Calculated properties

crystal  symmetry  theory  result
C<sub>24</sub>H<sub>26</sub>Cl<sub>2</sub>CoN<sub>4</sub>O<sub>16</sub>  #2  r2SCAN+rVV10  electron mass parallel to the b-axis 2.0 mₑ; electron effective mass at 3° from the normal to the ab plane 16 mₑ
Tl<sub>2</sub>AcPu<sub>3</sub>O<sub>12</sub>  #12  r2SCAN+U  magnetic moment per atom 0.06 μB per atom
CaMg<sub>3</sub>Ga<sub>4</sub>  #123  r²SCAN  reflectivity at 450 nm 63 %; reflectivity at 550 nm 79 %; reflectivity at 633 nm 87 %; reflectivity at 650 nm 88 %
Ni2ZnGa2  P4/mbm  r²SCAN  g(E<sub>F</sub>) 0.21 per eV per atom
C<sub>4</sub>H<sub>15</sub>NO<sub>12</sub>Si<sub>5</sub>  #4  r²SCAN  r2SCAN band gap before spin-orbit correction 6.16 eV
MnAuZn<sub>4</sub>  #191  r²SCAN  calculated band gap including spin-orbit coupling 0.00 eV
Ba<sub>2</sub>RhPdGe  #129  r²SCAN  perceptual lightness L* 69; color coordinate a* 4; CIELAB b* -1; CIELAB chroma C* 4
ZnAlPS  #160  r²SCAN  d<sub>NN</sub>(Al–S) 2.31 angstrom; d<sub>NN</sub>(Zn–P) 2.33 angstrom